First-principles data

At the DFT-PBE level, Li2F [P-3m1, No. 164] (under uniaxial strain of +1.6% in the [11-20] direction, other dimensions fixed) shows a calculated electronic band gap of 0.0 eV.

According to DFT-PBEsol, LiCrF3 [P2_13, No. 198] has a calculated electronic band gap of 0.0 eV.

At the DFT-HSE06 level, Al8Se7S [Cm] (on the lattice of Ga8Se7S) shows a calculated electronic band gap of 1.6 eV.

According to HSE03, 2H-germanium carbide (wurtzite input cell) has a calculated electronic band gap of 3.0 eV.